DFT results

Calculations on Cu2ZnSiTe2S2 in C2 (face: (1 0 1)) with a search for surface states (r²SCAN) yield a theoretical surface band gap of 0.88 eV. With a search for surface states (r²SCAN), we obtain for AgCd2GaS4 in Pmn21 (remark: may differ on a face or cut of like energy) a theoretical surface band gap of 1.53 eV. Calculations on CdAsP in Pna21 (face: (1 1 0)) with a search for surface states (r²SCAN) yield a theoretical surface band gap of 1.37 eV. Calculations on Ga2AlN3 in Imm2 (face: (1 0 0)) with a search for surface states (r²SCAN) yield a theoretical surface band gap of 2.48 eV. With a search for surface states (r²SCAN+rVV10), we obtain for Ag4CdGe2S7 in Cc (face: (0 1 0), atoms: as cut) a theoretical surface band gap of 1.00 eV. Calculations on TlY3O6 in R-3 (face: (2 1 4)) with a search for surface states (r²SCAN) yield a theoretical surface band gap of 2.01 eV.